Relaxed structures from a DFT study of an O vacancy near the interface of amorphous Al2O3 on ZnO(11-20)

They can include metastable forms and reference structures, such as a clean host or a free molecule. Learned potentials proposed many of the starting structures, and made any amorphous part.

A reaction's end (Al50H2O138Zn64), relaxed in r2SCAN:
254
Lattice="11.2082 0 0 0 10.4233 0 0 0 24.4161" pbc="T T T"
Zn 7.575 2.72 0.281
O 3.958 7.19 0.523
O 9.652 1.765 0.583
O 7.581 10.089 0.622
Zn 9.569 10.227 0.602
O 7.562 4.641 0.677
Zn 3.842 5.193 0.653
Zn 1.884 2.651 0.808
O 1.886 4.652 0.781
O 9.484 7.308 0.838
Zn 2.017 7.95 0.807
O 2.007 9.857 0.758
O 3.802 2.105 0.86
Zn 9.312 5.285 0.939
Zn 7.653 7.982 0.876
Zn 3.75 0.103 0.985
O 6.73 2.11 2.163
Zn 6.652 5.216 2.249
Zn 6.733 0.16 2.334
Zn 10.348 2.54 2.256
O 4.743 4.669 2.302
Zn 4.836 7.82 2.295
O 10.394 9.785 2.335
Zn 1.043 10.414 2.338
O 1.034 1.976 2.37
Zn 4.894 2.707 2.423
O 10.412 4.538 2.352
O 1.134 7.2 2.427
O 6.687 7.212 2.365
Zn 10.487 7.832 2.45
O 4.888 9.808 2.355
Zn 1.033 5.249 2.496
Zn 7.609 2.63 3.848
O 3.897 1.963 3.934
O 9.46 1.959 3.898
O 7.582 4.6 3.91
O 3.906 7.209 3.92
O 7.613 9.787 3.899
Zn 2.023 2.569 3.969
O 2.027 4.547 4.002
Zn 3.872 5.234 3.974
Zn 9.454 5.17 3.988
O 9.485 7.149 3.991
Zn 2.044 7.839 4.044
Zn 7.619 7.805 3.991
O 2.025 9.806 3.962
Zn 3.9 10.405 3.982
Zn 9.478 10.407 3.962
O 6.684 1.943 5.468
Zn 10.408 2.549 5.517
Zn 6.677 5.181 5.542
Zn 6.693 10.388 5.537
O 1.064 1.926 5.555
Zn 4.824 2.576 5.563
O 10.42 4.526 5.574
O 4.808 4.555 5.569
Zn 1.073 5.164 5.612
O 1.087 7.141 5.62
O 6.686 7.155 5.597
Zn 4.823 7.78 5.583
Zn 10.422 7.765 5.607
O 10.412 9.741 5.57
O 4.827 9.754 5.578
Zn 1.069 10.374 5.583
O 9.475 1.89 7.131
Zn 7.617 2.533 7.088
O 7.62 4.511 7.147
O 7.617 9.723 7.15
O 3.874 1.915 7.157
Zn 2.011 2.538 7.151
O 2.02 4.514 7.214
Zn 9.488 5.128 7.194
Zn 3.883 5.156 7.196
O 3.894 7.132 7.213
O 9.49 7.105 7.223
Zn 2.021 7.747 7.237
Zn 7.623 7.751 7.215
O 2.005 9.72 7.196
Zn 9.484 10.336 7.204
Zn 3.871 10.359 7.182
O 6.677 1.884 8.711
Zn 4.828 2.542 8.743
Zn 10.413 2.491 8.721
Zn 6.67 5.148 8.723
O 1.069 1.877 8.77
O 4.806 4.52 8.841
O 10.432 4.47 8.83
Zn 1.083 5.123 8.809
Zn 10.435 7.72 8.809
Zn 4.833 7.751 8.824
O 4.796 9.723 8.81
Zn 1.05 10.32 8.794
Zn 6.671 10.328 8.751
O 1.103 7.099 8.902
O 6.7 7.117 8.869
O 10.393 9.691 8.861
Zn 2.077 2.504 10.283
Zn 7.613 2.529 10.265
O 9.461 1.833 10.352
O 3.93 1.916 10.389
O 7.588 4.507 10.358
Zn 9.467 5.067 10.396
Zn 3.901 5.158 10.445
Zn 2.12 7.749 10.425
O 1.958 9.702 10.439
O 7.609 9.668 10.366
Zn 3.837 10.348 10.392
O 2.035 4.485 10.453
O 9.502 7.039 10.469
O 3.979 7.131 10.529
Zn 7.631 7.71 10.472
Zn 9.471 10.266 10.497
Zn 10.466 2.412 11.862
Zn 6.635 5.171 11.94
Zn 10.516 7.697 11.93
O 1.132 1.844 11.976
O 6.694 1.857 11.951
Zn 4.81 2.547 12.024
Zn 1.126 5.082 12.027
O 4.796 9.743 12.022
Zn 6.67 10.252 11.975
Zn 1.045 10.246 12.108
O 10.451 4.394 12.162
O 4.77 4.566 12.203
Zn 4.909 7.753 12.175
O 1.151 7.069 12.305
O 10.354 9.62 12.261
O 6.864 7.114 12.358
O 7.778 4.166 13.152
O 3.586 1.67 13.324
Al 7.626 2.434 13.335
O 2.485 9.486 13.277
O 7.833 9.474 13.317
O 9.26 1.66 13.386
Al 2.03 2.45 13.387
O 2.345 4.258 13.52
Al 9.357 4.77 13.538
O 3.682 6.86 13.51
O 9.536 6.56 13.579
Al 2.185 7.809 13.594
Al 3.999 10.377 13.585
Al 7.922 7.734 13.743
Al 3.934 5.101 13.761
Al 9.414 10.111 13.955
H 0.497 5.718 14.284
O 0.692 2.819 14.468
O 11.023 0.296 14.593
O 5.317 10.064 14.615
O 6.676 2.002 14.724
Al 10.39 1.995 14.828
Al 10.643 7.31 14.949
O 9.436 8.536 14.948
O 9.6 3.821 14.995
O 4.902 4.222 14.958
H 0.187 5.491 14.956
O 1.012 8.116 14.953
O 7.362 7.199 15.316
Al 6.722 0.282 15.363
Al 1.55 4.133 15.42
O 8.518 0.301 15.552
O 2.833 5.493 15.747
Al 0.952 9.907 15.687
O 2.44 0.317 15.812
Al 6.145 3.172 15.919
O 2.522 2.991 16.261
O 6.885 4.785 16.402
O 4.91 7.689 16.359
Al 3.868 4.113 16.46
Al 6.218 6.449 16.504
O 10.168 6.688 16.526
Al 8.642 7.672 16.543
O 10.226 1.958 16.61
O 0.355 4.612 16.627
Al 10.054 3.7 16.7
Al 3.193 1.444 16.979
O 4.759 2.62 16.995
Al 3.469 6.754 17.03
Al 9.482 0.295 17.09
O 6.357 10.373 17.07
O 11.136 9.848 17.198
O 7.297 2.542 17.271
O 4.652 5.414 17.546
O 1.763 6.902 17.687
O 8.841 8.962 17.737
Al 5.041 9.099 17.665
O 7.346 6.979 17.81
O 3.96 0.037 17.947
Al 7.493 4.167 17.912
Al 0.197 6.024 17.872
O 9.213 4.393 18.092
Al 7.006 1.131 18.268
O 3.935 7.853 18.521
O 2.227 1.613 18.596
O 8.707 0.805 18.656
Al 11.097 9.093 18.822
Al 7.668 8.322 18.932
O 2.887 4.211 18.965
Al 4.609 4.55 19.133
O 10.708 7.342 19.062
Al 1.404 3.095 19.191
O 0.387 4.742 19.164
Al 2.366 7.664 19.18
O 6.172 9.215 19.217
Al 2.853 0.125 19.3
O 6.349 4.139 19.25
O 1.635 9.247 19.329
O 10.95 2.4 19.465
Al 10.032 3.973 19.705
O 6.318 1.5 19.971
Al 9.724 1.294 20.124
O 10.406 9.97 20.195
O 8.686 2.835 20.283
O 2.17 6.625 20.505
O 8.21 7.789 20.504
Al 5.733 10.31 20.546
Al 7.026 3.132 20.603
Al 9.854 7.004 20.624
O 3.944 10.319 20.737
Al 2.494 4.848 20.803
O 4.321 4.775 20.865
O 9.581 5.265 20.878
O 1.798 3.165 20.959
O 11.084 7.689 21.748
O 6.957 4.436 21.82
O 6.701 9.687 21.881
O 1.407 0.206 22.026
O 10.14 1.179 21.984
Al 10.904 9.938 21.959
Al 1.676 2.008 22.239
Al 5.391 5.125 22.209
O 5.51 6.884 22.168
Al 1.639 7.143 22.176
Al 7.154 7.827 22.151
Al 3.153 10.146 22.41
Al 8.744 4.974 22.496
O 1.959 5.341 22.464
O 2.97 8.306 22.542
O 3.33 1.617 22.741
O 8.537 6.817 22.761
O 8.831 3.327 23.08
Al 10.141 2.279 23.38
Al 4.617 7.956 23.439
O 10.178 9.248 23.44
O 0.69 2.767 23.521
O 6.163 1.604 23.608
O 4.687 4.195 23.551
O 10.347 5.353 23.586
Al 10.242 7.401 23.566
O 4.551 9.838 23.609
Al 6.395 10.193 23.647
Al 4.593 2.418 23.705
Al 0.886 5.154 23.817
O 6.433 8.272 23.836
O 0.886 7.048 23.925

A reaction's end (Al50H2O138Zn64), relaxed in r2SCAN:
254
Lattice="11.2082 0 0 0 10.4233 0 0 0 24.4161" pbc="T T T"
Zn 7.564 2.698 0.277
O 3.972 7.169 0.538
O 9.645 1.731 0.624
O 7.576 10.055 0.627
Zn 9.565 10.197 0.603
Zn 3.851 5.166 0.652
Zn 1.875 2.614 0.818
O 1.889 4.631 0.817
O 7.564 4.596 0.755
Zn 2.033 7.941 0.812
O 2.014 9.839 0.822
Zn 3.766 0.08 0.95
O 3.797 2.083 0.866
Zn 9.319 5.244 0.926
O 9.487 7.279 0.852
Zn 7.657 7.941 0.858
O 6.717 2.097 2.214
Zn 6.73 0.149 2.319
Zn 10.34 2.545 2.266
O 4.732 4.669 2.334
Zn 6.643 5.218 2.285
Zn 4.836 7.822 2.283
Zn 1.034 0.003 2.36
O 1.03 1.988 2.418
Zn 4.883 2.704 2.418
O 10.408 4.541 2.392
O 1.139 7.197 2.449
O 6.687 7.215 2.379
Zn 10.493 7.826 2.437
O 4.882 9.81 2.366
O 10.392 9.781 2.356
Zn 1.032 5.244 2.513
O 9.46 1.991 3.936
Zn 7.602 2.651 3.87
O 3.906 7.234 3.926
O 7.608 9.815 3.917
Zn 3.897 0.014 3.969
Zn 9.471 0.016 3.953
O 3.895 1.997 3.966
Zn 2.02 2.602 3.996
O 7.576 4.62 3.958
Zn 9.448 5.194 4.008
Zn 3.866 5.259 3.99
O 9.481 7.173 3.993
Zn 7.619 7.832 3.988
Zn 2.046 7.869 4.043
O 2.024 9.835 3.993
O 2.018 4.58 4.05
Zn 6.691 0.015 5.542
O 6.688 1.994 5.52
Zn 10.407 2.608 5.543
Zn 1.065 0.01 5.592
O 1.066 1.985 5.601
Zn 4.827 2.627 5.582
O 4.798 4.605 5.601
O 10.409 4.583 5.618
Zn 1.061 5.22 5.647
Zn 6.67 5.231 5.573
O 1.084 7.196 5.627
O 6.683 7.205 5.603
Zn 4.825 7.834 5.571
Zn 10.42 7.819 5.586
O 4.826 9.808 5.577
O 10.411 9.798 5.571
Zn 7.618 2.599 7.143
Zn 3.878 0.007 7.178
O 3.884 1.988 7.189
O 9.484 1.973 7.169
Zn 2.017 2.614 7.194
O 7.609 4.574 7.177
Zn 3.868 5.219 7.226
O 3.888 7.194 7.188
O 9.475 7.168 7.179
Zn 2.026 7.82 7.237
Zn 7.615 7.814 7.224
O 2.016 9.794 7.192
O 7.618 9.789 7.154
Zn 9.477 10.42 7.191
O 2.003 4.587 7.256
Zn 9.479 5.193 7.251
Zn 10.443 7.82 8.748
O 1.085 1.977 8.815
O 6.699 1.957 8.773
Zn 4.845 2.611 8.788
Zn 10.414 2.578 8.782
Zn 6.663 5.202 8.772
O 6.672 7.175 8.846
Zn 4.809 7.817 8.816
O 4.815 9.792 8.783
O 10.422 9.791 8.802
Zn 1.069 10.421 8.795
Zn 6.687 10.398 8.776
O 4.79 4.587 8.855
O 10.401 4.55 8.884
Zn 1.055 5.188 8.873
O 1.091 7.164 8.851
O 9.509 7.149 10.306
O 7.637 9.713 10.339
Zn 3.861 0.013 10.377
O 9.49 1.885 10.388
O 3.946 2 10.418
Zn 2.085 2.596 10.368
Zn 7.633 2.578 10.375
O 7.604 4.555 10.357
O 3.88 7.162 10.422
O 2.011 9.755 10.368
O 1.983 4.573 10.506
Zn 3.871 5.186 10.499
Zn 9.472 5.178 10.531
Zn 7.63 7.742 10.466
Zn 2.024 7.788 10.452
Zn 9.5 10.306 10.475
Zn 10.509 2.438 11.931
O 4.843 9.795 11.945
O 1.178 1.827 11.997
O 6.744 1.85 12.038
Zn 6.679 5.191 11.995
Zn 10.383 7.634 12.009
Zn 6.731 10.261 12.016
Zn 4.863 2.573 12.109
Zn 4.754 7.807 12.078
O 10.476 9.629 12.091
Zn 1.145 10.239 12.087
O 10.465 4.4 12.19
O 4.801 4.579 12.163
Zn 1.121 5.125 12.209
O 1.128 7.169 12.219
O 6.594 7.184 12.221
O 8.961 6.485 12.805
O 7.781 4.113 13.137
O 2.575 9.437 13.201
O 7.993 9.373 13.186
O 3.635 1.621 13.332
O 9.311 1.476 13.359
Al 7.753 2.402 13.433
O 2.427 4.172 13.423
O 3.67 6.82 13.407
Al 2.072 2.406 13.452
Al 7.826 7.643 13.511
Al 9.334 4.872 13.599
Al 2.197 7.775 13.593
Al 4.073 10.341 13.551
Al 3.94 5.076 13.771
Al 9.627 9.943 13.767
H 0.874 5.792 14.338
O 0.679 2.845 14.435
O 9.938 8.256 14.504
O 5.442 9.957 14.512
O 11.11 0.247 14.56
O 6.876 1.866 14.844
Al 10.43 1.937 14.788
H 9.962 5.781 14.763
O 9.436 3.547 14.903
O 4.922 4.055 14.852
Al 11.091 6.958 15.069
O 1.294 8.126 15.094
O 7.593 7.418 15.294
Al 6.8 0.133 15.383
Al 1.45 4.276 15.363
O 2.961 5.498 15.607
O 8.616 10.15 15.595
Al 1.008 9.856 15.697
O 2.437 0.381 15.772
Al 6.201 3.138 15.915
Al 9.055 8.151 16.14
O 6.873 4.845 16.213
O 2.429 3.081 16.275
Al 3.883 4.055 16.355
Al 6.471 6.565 16.392
O 5.054 7.638 16.373
O 10.133 1.866 16.559
Al 9.891 3.644 16.627
O 0.176 4.629 16.551
O 10.373 6.995 16.663
O 4.735 2.536 16.896
Al 3.166 1.478 16.962
Al 3.542 6.672 17.001
O 6.376 0.008 17.086
Al 9.498 0.271 17.136
O 11.097 9.785 17.197
O 7.29 2.736 17.341
O 4.537 5.258 17.561
O 1.809 6.715 17.681
Al 5.055 9.068 17.672
O 8.758 8.794 17.766
Al 7.394 4.567 17.909
Al 0.159 5.979 17.876
O 3.954 10.422 17.899
O 7.199 6.531 18.033
O 9.167 4.416 18.07
Al 7.02 1.249 18.224
O 3.904 7.822 18.446
O 8.69 0.778 18.638
O 2.211 1.562 18.596
Al 11.087 9.018 18.836
Al 7.632 8.037 18.886
O 2.834 4.118 19.089
O 0.355 4.675 19.145
Al 2.349 7.563 19.133
Al 2.855 0.055 19.25
Al 1.362 3.039 19.21
Al 4.544 4.486 19.158
O 10.768 7.285 19.151
O 6.176 9.047 19.178
O 6.291 4.135 19.269
O 1.637 9.171 19.289
O 10.909 2.336 19.416
Al 9.992 3.923 19.649
O 6.314 1.45 19.933
Al 9.707 1.251 20.124
O 10.402 9.93 20.201
O 8.681 2.782 20.317
Al 7.01 3.107 20.542
O 2.182 6.577 20.515
O 8.206 7.689 20.515
Al 5.769 10.221 20.46
Al 9.867 6.939 20.647
O 3.966 10.251 20.692
Al 2.464 4.773 20.831
O 4.294 4.708 20.915
O 9.586 5.2 20.885
O 1.686 3.111 21.014
O 6.963 4.368 21.831
O 11.079 7.64 21.792
O 6.696 9.638 21.855
O 1.42 0.129 22.033
O 10.154 1.142 22.004
Al 10.904 9.896 21.961
Al 7.164 7.77 22.13
Al 5.398 5.069 22.209
O 5.522 6.828 22.183
Al 1.655 7.109 22.166
Al 1.661 1.929 22.261
Al 3.186 10.098 22.357
Al 8.738 4.916 22.473
O 1.964 5.311 22.497
O 2.99 8.261 22.549
O 3.341 1.568 22.728
O 8.536 6.756 22.789
O 8.852 3.308 23.15
Al 10.15 2.229 23.41
Al 4.63 7.913 23.43
O 10.171 9.215 23.455
O 6.164 1.566 23.645
O 0.705 2.64 23.59
O 4.708 4.159 23.585
O 10.372 5.325 23.617
Al 10.245 7.365 23.569
O 4.559 9.801 23.605
Al 6.402 10.154 23.621
Al 4.59 2.381 23.7
O 6.445 8.241 23.826
Al 0.907 5.18 23.858
O 0.903 7.042 23.952

A reaction's end (Al50H2O138Zn64), relaxed in r2SCAN:
254
Lattice="11.2082 0 0 0 10.4233 0 0 0 24.4161" pbc="T T T"
Zn 7.555 2.699 0.271
O 3.964 7.17 0.531
O 9.639 1.732 0.616
Zn 3.844 5.167 0.646
O 7.568 10.056 0.619
Zn 9.557 10.198 0.596
O 7.556 4.596 0.749
Zn 1.867 2.616 0.811
O 1.882 4.632 0.81
O 9.479 7.28 0.845
Zn 2.024 7.941 0.804
O 2.006 9.839 0.815
Zn 3.758 0.081 0.943
O 3.789 2.084 0.859
Zn 9.311 5.245 0.919
Zn 7.649 7.942 0.851
O 6.71 2.098 2.207
Zn 6.723 0.149 2.312
Zn 10.333 2.546 2.26
O 4.725 4.67 2.327
Zn 6.635 5.219 2.279
Zn 4.829 7.823 2.276
O 10.384 9.782 2.349
Zn 1.026 0.004 2.353
O 1.023 1.988 2.411
Zn 4.876 2.705 2.412
O 10.401 4.542 2.385
O 1.131 7.198 2.442
O 6.679 7.216 2.372
Zn 10.485 7.827 2.43
O 4.874 9.811 2.36
Zn 1.025 5.246 2.506
Zn 9.464 0.017 3.947
O 9.453 1.991 3.929
Zn 7.594 2.652 3.863
O 3.899 7.235 3.919
O 7.601 9.816 3.91
Zn 3.889 0.014 3.962
O 3.887 1.997 3.96
Zn 2.013 2.603 3.989
O 2.011 4.581 4.043
O 7.568 4.621 3.952
Zn 9.44 5.195 4.001
Zn 3.858 5.26 3.983
O 9.473 7.173 3.986
Zn 7.612 7.833 3.981
Zn 2.038 7.869 4.035
O 2.017 9.836 3.986
Zn 6.683 0.016 5.535
O 6.681 1.995 5.513
Zn 10.4 2.608 5.536
Zn 1.057 0.011 5.585
O 1.059 1.986 5.594
Zn 4.819 2.628 5.575
O 4.79 4.606 5.594
O 10.401 4.584 5.612
Zn 1.054 5.221 5.641
Zn 6.662 5.231 5.566
O 1.077 7.197 5.62
O 6.675 7.206 5.596
Zn 4.817 7.835 5.564
Zn 10.413 7.82 5.579
O 4.818 9.809 5.571
O 10.404 9.798 5.564
Zn 7.611 2.6 7.136
O 7.611 9.79 7.147
Zn 3.871 0.008 7.171
O 3.876 1.988 7.182
O 9.476 1.974 7.163
Zn 2.01 2.614 7.187
O 1.995 4.588 7.25
O 7.602 4.575 7.17
Zn 3.861 5.22 7.219
Zn 9.471 5.194 7.244
O 3.881 7.195 7.181
O 9.467 7.169 7.172
Zn 2.018 7.821 7.23
Zn 7.608 7.815 7.217
O 2.008 9.795 7.185
Zn 9.47 10.421 7.184
Zn 10.436 7.82 8.741
O 1.077 1.978 8.808
O 6.691 1.958 8.766
Zn 4.838 2.612 8.781
Zn 10.406 2.579 8.775
O 4.783 4.588 8.849
Zn 6.655 5.202 8.765
O 1.084 7.165 8.844
O 6.665 7.175 8.839
Zn 4.802 7.818 8.809
O 4.808 9.792 8.776
O 10.415 9.792 8.795
Zn 1.062 10.421 8.788
Zn 6.68 10.399 8.769
O 10.394 4.551 8.877
Zn 1.048 5.188 8.867
O 9.502 7.149 10.298
O 7.63 9.713 10.332
Zn 3.854 0.014 10.37
O 9.482 1.886 10.381
O 3.938 2.001 10.412
Zn 2.077 2.597 10.361
Zn 7.625 2.579 10.369
O 7.597 4.555 10.35
O 3.874 7.162 10.415
Zn 2.017 7.789 10.444
O 2.004 9.755 10.361
O 1.975 4.574 10.5
Zn 3.863 5.187 10.492
Zn 9.464 5.178 10.525
Zn 7.623 7.743 10.459
Zn 9.493 10.307 10.468
Zn 10.502 2.439 11.925
O 4.836 9.796 11.938
O 1.17 1.828 11.99
O 6.736 1.851 12.031
Zn 6.671 5.192 11.989
Zn 10.376 7.635 12.001
Zn 6.723 10.261 12.009
Zn 4.856 2.574 12.102
Zn 4.748 7.807 12.072
O 10.469 9.63 12.084
Zn 1.137 10.239 12.079
O 10.457 4.401 12.184
O 4.792 4.58 12.157
Zn 1.112 5.126 12.203
O 1.121 7.171 12.211
O 6.587 7.185 12.215
O 8.956 6.486 12.799
O 7.773 4.114 13.13
O 2.566 9.437 13.195
O 7.985 9.375 13.179
O 3.627 1.622 13.325
O 9.303 1.477 13.352
Al 2.064 2.407 13.444
Al 7.745 2.403 13.427
O 2.418 4.173 13.418
O 3.662 6.821 13.4
Al 7.82 7.644 13.505
Al 4.064 10.341 13.544
Al 9.326 4.874 13.592
Al 2.189 7.775 13.587
Al 3.932 5.077 13.764
Al 9.619 9.945 13.76
H 0.858 5.793 14.322
O 0.671 2.845 14.428
O 9.927 8.257 14.496
O 5.433 9.958 14.506
O 11.101 0.248 14.554
O 6.867 1.867 14.837
Al 10.422 1.938 14.781
O 4.913 4.056 14.845
H 9.945 5.782 14.762
O 9.428 3.547 14.895
Al 11.079 6.958 15.06
O 1.284 8.125 15.086
O 7.584 7.42 15.288
Al 6.792 0.134 15.376
Al 1.442 4.276 15.355
O 2.95 5.5 15.601
O 8.608 10.151 15.59
Al 0.999 9.856 15.69
O 2.428 0.381 15.766
Al 6.192 3.139 15.908
Al 9.046 8.154 16.134
O 6.865 4.846 16.206
O 2.42 3.081 16.268
Al 3.873 4.056 16.348
Al 6.463 6.566 16.385
O 5.045 7.639 16.366
O 0.168 4.633 16.542
O 10.126 1.869 16.553
Al 9.883 3.647 16.619
O 10.365 6.998 16.657
O 4.726 2.537 16.89
Al 3.158 1.478 16.955
Al 3.533 6.674 16.994
O 6.367 0.009 17.079
Al 9.491 0.274 17.129
O 11.088 9.787 17.191
O 7.281 2.737 17.334
O 4.528 5.259 17.554
O 1.8 6.717 17.674
Al 5.046 9.069 17.665
O 8.749 8.795 17.761
O 3.946 0 17.893
Al 7.386 4.568 17.901
Al 0.151 5.981 17.869
O 7.19 6.532 18.027
O 9.159 4.417 18.062
Al 7.012 1.25 18.217
O 3.896 7.823 18.44
O 8.682 0.78 18.631
O 2.202 1.564 18.59
Al 11.078 9.019 18.83
Al 7.623 8.037 18.88
O 2.826 4.12 19.082
O 0.346 4.676 19.136
O 10.759 7.286 19.145
Al 2.34 7.565 19.127
Al 2.846 0.057 19.244
Al 1.354 3.04 19.202
Al 4.535 4.488 19.15
O 6.167 9.049 19.172
O 6.282 4.136 19.261
O 1.628 9.172 19.284
O 10.901 2.337 19.41
Al 9.984 3.924 19.642
O 6.305 1.451 19.926
Al 9.698 1.253 20.118
O 10.393 9.932 20.195
O 8.672 2.784 20.31
Al 7.001 3.109 20.535
O 2.173 6.578 20.509
O 8.197 7.69 20.508
Al 5.76 10.223 20.453
Al 9.858 6.94 20.64
O 3.957 10.253 20.686
Al 2.456 4.775 20.824
O 4.286 4.709 20.907
O 9.577 5.201 20.878
O 1.678 3.113 21.007
O 6.955 4.369 21.823
O 11.07 7.639 21.785
O 6.688 9.639 21.849
O 1.411 0.132 22.028
O 10.146 1.145 21.998
Al 10.896 9.899 21.955
Al 7.155 7.771 22.123
Al 5.389 5.07 22.202
O 5.513 6.83 22.176
Al 1.646 7.109 22.16
Al 1.652 1.933 22.255
Al 3.177 10.099 22.351
Al 8.73 4.917 22.466
O 1.956 5.311 22.49
O 2.981 8.263 22.543
O 3.332 1.57 22.722
O 8.528 6.757 22.783
O 8.842 3.308 23.143
Al 10.142 2.233 23.403
Al 4.621 7.914 23.423
O 10.163 9.216 23.448
O 6.155 1.566 23.638
O 0.697 2.649 23.582
O 4.701 4.16 23.578
O 10.363 5.324 23.609
Al 10.238 7.365 23.562
O 4.55 9.802 23.598
Al 6.394 10.155 23.614
Al 4.582 2.382 23.693
Al 0.898 5.176 23.85
O 6.436 8.242 23.819
O 0.895 7.04 23.946
